{"compound": "triclinic BiLiBO3", "space_group": "P-1, #2", "method": "DFT-r2SCAN", "number of 2p electrons per oxygen atom in filled states": 5.0, "VBM-referenced center of mass of the occupied O 2p partial DOS [eV]": -4.24}
{"compound": "tetragonal Cu3PdLa2Sb4", "space_group": "P-4m2, #115", "method": "DFT-r2SCAN", "number of 5d electrons per lanthanum atom in filled states": 2.1, "centre of gravity of the occupied La 5d states with respect to the Fermi energy [eV]": -2.85, "number of 4f electrons per lanthanum atom in filled states": 0.2, "centre of gravity of the occupied La 4f states with respect to the Fermi energy [eV]": -1.65, "number of 4d electrons per palladium atom in filled states": 9.4, "centre of gravity of the occupied Pd 4d states with respect to the Fermi energy [eV]": -3.29}
{"compound": "tetragonal RhCa2Ge2", "space_group": "P4/mbm, #127", "method": "DFT-r2SCAN", "number of 4d electrons per rhodium atom in filled states": 8.5, "centre of gravity of the occupied Rh 4d states with respect to the Fermi energy [eV]": -1.92, "number of 4s electrons per germanium atom in filled states": 1.5, "centre of gravity of the occupied Ge 4s states with respect to the Fermi energy [eV]": -8.30, "number of 4p electrons per germanium atom in filled states": 3.4, "centre of gravity of the occupied Ge 4p states with respect to the Fermi energy [eV]": -2.19}
{"compound": "tetragonal Sn2PdRuMg2Li2", "space_group": "P-4m2, #115", "method": "DFT-r2SCAN", "number of 5p electrons per tin atom in filled states": 3.5, "centre of gravity of the occupied Sn 5p states with respect to the Fermi energy [eV]": -3.13}
{"compound": "orthorhombic La2CaSe3", "space_group": "Immm, #71", "method": "r2SCAN+rVV10", "number of 5d electrons per lanthanum atom in filled states": 2.2, "number of 4f electrons per lanthanum atom in filled states": 0.2, "centre of gravity of the occupied La 4f states with respect to the Fermi energy [eV]": -2.67, "number of 4p electrons per selenium atom in filled states": 4.7, "centre of gravity of the occupied Se 4p states with respect to the Fermi energy [eV]": -4.38}
{"compound": "monoclinic ordered PdSn0.25Ge0.75", "space_group": "Pm, #6", "method": "DFT-r2SCAN", "number of 4d electrons per palladium atom in filled states": 9.2, "centre of gravity of the occupied Pd 4d states with respect to the Fermi energy [eV]": -3.90, "number of 5s electrons per tin atom in filled states": 1.4, "centre of gravity of the occupied Sn 5s states with respect to the Fermi energy [eV]": -7.81, "number of 5p electrons per tin atom in filled states": 2.5, "centre of gravity of the occupied Sn 5p states with respect to the Fermi energy [eV]": -3.77}
{"compound": "tetragonal AuPt3Y2Si4", "space_group": "P-4m2, #115", "method": "DFT-r2SCAN", "number of 3p electrons per silicon atom in filled states": 2.9, "centre of gravity of the occupied Si 3p states with respect to the Fermi energy [eV]": -4.26}
{"compound": "tetragonal Ag4Y3Sr", "space_group": "P4/mmm, #123", "method": "DFT-r2SCAN", "number of 4d electrons per yttrium atom in filled states": 2.2, "centre of gravity of the occupied Y 4d states with respect to the Fermi energy [eV]": -1.72, "number of 4d electrons per silver atom in filled states": 9.8, "centre of gravity of the occupied Ag 4d states with respect to the Fermi energy [eV]": -5.11}